Computed values

An O atom (bonded to 1 Ga and 2 Zn; 2.83 Å from the defect) at interstitial H (charge -1; as a hydroxyl; nearest metals Zn at 2.5 Å, Zn at 2.5 Å, Zn at 3.2 Å, Ga at 3.6 Å and In at 3.6 Å) in amorphous InGaZnO4 of low density (4.75 g/cm³) was studied in LAK on r2SCAN geometries (remark: such values missed their lab check; a learned potential made the glass; metals trap two of the electrons, and in HSE06 such forms are almost never as stable as charge +1), where its ¹⁷O quadrupole coupling C_Q (eQV_zz/h) equals -4.30 MHz.